amorphous In₂O₃ network, reaction In-O + HBr → In-Br + H-O of one molecule with one In-O bond, representative In–O bond of 2.23 Å, attacked In 6-coordinated by O, leaving O bonded to 4 In at 101°, 103° and 114° to the bond, product state; r2SCAN+rVV10 (remark: a learned potential made the glass; other bonds change too; the molecule falls apart with no barrier; the attacked bond doesn't fully break; the gap nearly closes, so one determinant may be unreliable); net Bader charge of the indium atom under attack 1.92 e; Bader charge of the leaving oxygen -1.32 e; Bader charge of the bromine from the molecule -0.54 e; QTAIM charge of the transferred H atom 0.64 e
diffusion of the Si vacancy along the coincidence interface of tetragonal MoSi2(110) with N-terminated wurtzite AlN(000-1), lattices matched 4:9 by surface cells, in-plane rotation 0.1°, AlN lattice strained to fit by -2.8% and -3.1%; DFT-PBEsol (remark: the same calculation in r2SCAN missed its lab check; an idealized interface); migration barrier in the easiest direction minus the bulk's, plus the segregation energy -0.46 eV
amorphous oxide of Ga and Zn in the atomic ratio 2:1, O atom (bonded to 2 Ga and 1 Zn; 3.50 Å from the defect) at an O vacancy holding two H (charge 0; as two H on metals; the missing O was bonded to 2 Ga and 1 Zn; nearest metals Ga at 2.0 Å, Zn at 2.0 Å, Ga at 2.3 Å, Ga at 3.2 Å and Ga at 3.2 Å); DFT-r2SCAN (remark: not checked against measurements; a learned potential made the glass; with the core hole its sign may differ); initial-state oxygen 1s core-electron binding energy minus its mean value in the film without defects -0.22 eV; O 1s binding energy shift without final-state effects, relative to the same atom in the absence of the defect 0.00 eV
Mo in Im-3m, cleavage through a sheet of Cd on Mo sites in the (100) plane, 2.52 Cd per nm² or 1 per 4 primitive cells of the plane, neutral cell, cut between atomic planes 1.58 Å apart; DFT-r2SCAN (remark: r2SCAN probably overstates the clean faces' magnetism); rigid separation energy in the large-separation limit 6.368 J/m2
Ta (tantalum) in Im-3m, Au solute substituting for Ta at the screw dislocation with Burgers vector 1/2⟨111⟩, dislocation with b = 1/2⟨111⟩ lying along ⟨111⟩, defect–image distance 8.5 Å along the line; r2SCAN on PBEsol geometries (remark: this method missed its lab check; only the best place tried, as it's hardly bound or is repelled); binding energy to the dislocation (positive = attractive) -0.09 eV
reaction [Ba(C₂H₄NO₂)(H₂O)₈]⁺ ⇌ [Ba(C₂H₄NO₂)(OH)(H₂O)₆] + H₂O + H⁺ in aqueous solution, ligand, in any protonation state: glycinate; PBE0-D3(BJ)/SMD//B3LYP-D4 with no outer waters and a literature proton hydration energy (remark: the same calculation in ωB97M-V/SMD missed its lab check; the method's mean absolute error on like measurements is 4.1 log units); pK_a at 25 °C 18.2
amorphous oxide of Ga and Zn in the atomic ratio 1:2, O atom (neighbours Zn at 1.89 Å (which has 4 O), Zn at 1.92 Å (4 O), Zn at 1.94 Å (3 O), Zn at 2.14 Å (4 O); 3.03 Å from the defect) at interstitial H (charge -1; as H on metal; nearest metals Zn at 1.6 Å, Zn at 2.0 Å, Zn at 2.7 Å, Zn at 2.9 Å and Zn at 3.0 Å); r2SCAN ΔSCF (remark: not checked against measurements; a learned potential made the glass; usually not the lowest form at this charge; includes a lasting rearrangement of the glass; without the cell's charged background, about 0.2 eV higher per unit of positive charge); ΔBE(O 1s) relative to the O mean in the defect-free film -0.12 eV
magnesium cluster (n = 4) on a bare GaN(10-10) substrate, no reaction with the surface; r2SCAN+rVV10 (remark: this method missed its lab check); ΔE(upright or heaped − flat-lying) 0.29 eV